Calculated properties

crystal & system & theory & remark & Li–C stretching force constant for the 3 nearest C atoms among the neighbors of Li and of its initial site [eV/Å²] & Li–C stretching force constant for the 4th nearest C among the neighbors of Li and of its initial site [eV/Å²] \\
\hline
diamond (C) & Li on a lattice site, q = +1, 2S = 2, with off-center relaxation of Li & HSE06 & from a small supercell, whose images affect the defect strongly; rough, as a distortion around the defect is nearly unstable & 14.5 & 1.3 \\